First-principles data

Calculations on MnAg2Ga [P4/mmm] with PET-OMat-S (machine-learned potential) yield a shear modulus (Hill average) of 24.76 GPa, a Young's modulus (Hill average) of 67.64 GPa, an elastic constant C11 of 99.44 GPa, an elastic constant C12 of 84.67 GPa, an elastic constant C13 of 68.93 GPa and an elastic constant C33 of 113.3 GPa.
Calculations on trigonal Sc2Zn2O5 [#164] with rev-vdW-DF2 yield a formation energy of -2.63 eV per atom.